According to r2SCAN-D4//ωB97X-D3(BJ), gaseous Ir(hfac)(CO)2 (name: dicarbonyl(hexafluoroacetylacetonato)iridium) (remark: not checked against measurements) has a first vertical ionization energy of 9.02 eV, an adiabatic ionisation energy of 8.90 eV, a vertical electron affinity (VEA) of 1.74 eV, an EA_adiab of 2.26 eV and a vertical detachment energy (VDE) of the anion of 2.44 eV. At the CCSD(T)//ωB97X-D3(BJ) level, gaseous MoF2(OH) (name: difluoro(hydroxo)molybdenum) (remark: not checked against measurements) shows a first vertical ionization energy of 9.30 eV, an adiabatic ionisation energy of 8.69 eV and a vertical electron affinity (VEA) of 0.90 eV. According to r2SCAN-D4//ωB97X-D3(BJ), gaseous PtBr2 (name: platinum dibromide) (remark: not checked against measurements) has a first vertical ionization energy of 9.95 eV, a vertical electron affinity (VEA) of 3.14 eV, an EA_adiab of 3.23 eV and a vertical detachment energy (VDE) of the anion of 3.36 eV. According to CCSD(T)//ωB97X-D3(BJ), gaseous Ni(PH3) (name: (phosphine)nickel) (remark: not checked against measurements; a large triples correction) has a first vertical ionization energy of 6.67 eV and an adiabatic ionisation energy of 6.53 eV. According to ωB97M-V//ωB97X-D3(BJ), gaseous SiH2(thf) (name: dihydrido(tetrahydrofuran)silicon) (remark: not checked against measurements) has a first vertical ionization energy of 7.40 eV, an adiabatic ionisation energy of 6.64 eV, an adiabatic electron affinity (optimised anion fragmented but still loosely held together) of 0.33 eV and a vertical electron detachment energy of the weakly bound anionic fragment complex of 1.24 eV. At the r2SCAN-D4//ωB97X-D3(BJ) level, gaseous RuF2(CO)2 (name: dicarbonyldifluororuthenium) (remark: not checked against measurements; a ground state's spin is unsure) shows a first vertical ionization energy of 9.88 eV, an adiabatic ionisation energy of 9.36 eV, a vertical electron affinity (VEA) of 1.81 eV and an EA_adiab of 3.29 eV. At the r2SCAN-D4//ωB97X-D3(BJ) level, gaseous ZnCl(OEt) (name: chloro(ethoxo)zinc) (remark: not checked against measurements) shows a first vertical ionization energy of 9.49 eV, an adiabatic ionisation energy of 9.27 eV, an EA_adiab of 0.86 eV and a vertical detachment energy (VDE) of the anion of 2.25 eV. At the B2GP-PLYP-D3(BJ)//ωB97X-D3(BJ) level, gaseous CrBr (name: chromium monobromide) (remark: not checked against measurements) shows a first vertical ionization energy of 8.29 eV, an adiabatic ionisation energy of 8.23 eV and a vertical electron affinity (VEA) of 1.04 eV. At the PBE0-D3(BJ)//ωB97X-D3(BJ) level, gaseous POI (name: iodooxophosphorus) (remark: not checked against measurements) shows a first vertical ionization energy of 9.97 eV, an adiabatic ionisation energy of 9.71 eV, a vertical electron affinity (VEA) of 1.53 eV, an EA_adiab of 1.84 eV and a vertical detachment energy (VDE) of the anion of 2.04 eV. At the PBE0-D3(BJ)//ωB97X-D3(BJ) level, gaseous SeH(SMe) (name: hydrido(methanethiolato)selenium) (remark: not checked against measurements) shows a first vertical ionization energy of 9.02 eV, an adiabatic ionisation energy of 8.18 eV, an EA_adiab of 0.68 eV and a vertical detachment energy (VDE) of the anion of 1.99 eV. At the ωB97M-V//ωB97X-D3(BJ) level, gaseous WO2I (name: iododioxotungsten) (remark: not checked against measurements) shows a first vertical ionization energy of 9.66 eV and an adiabatic ionisation energy of 9.23 eV. According to r2SCAN-D4//ωB97X-D3(BJ), gaseous Sn(NEtMe)4 (name: tetrakis(ethylmethylamido)tin) (remark: not checked against measurements) has a first vertical ionization energy of 6.63 eV, an adiabatic ionisation energy of 6.62 eV, an EA_adiab of 0.62 eV and a vertical detachment energy (VDE) of the anion of 1.65 eV. According to B2GP-PLYP-D3(BJ)//ωB97X-D3(BJ), gaseous SiMe(OMe) (name: methoxo(methyl)silicon) (remark: not checked against measurements) has a first vertical ionization energy of 8.27 eV and an adiabatic ionisation energy of 7.80 eV. At the CCSD(T)//ωB97X-D3(BJ) level, gaseous CFCl (name: chlorofluoromethylene) shows a first vertical ionization energy of 10.97 eV, an adiabatic ionisation energy of 10.16 eV and an EA_adiab of 1.00 eV. At the ωB97M-V//ωB97X-D3(BJ) level, gaseous SnCl2(NMe2) (name: dichloro(dimethylamido)tin) (remark: not checked against measurements; spin-contaminated) shows a first vertical ionization energy of 8.82 eV. At the r2SCAN-D4//ωB97X-D3(BJ) level, gaseous TiCp(NMe2)3 (name: (cyclopentadienyl)tris(dimethylamido)titanium) (remark: not checked against measurements) shows a first vertical ionization energy of 6.57 eV, an adiabatic ionisation energy of 6.30 eV, an EA_adiab of 0.41 eV and a vertical detachment energy (VDE) of the anion of 0.71 eV.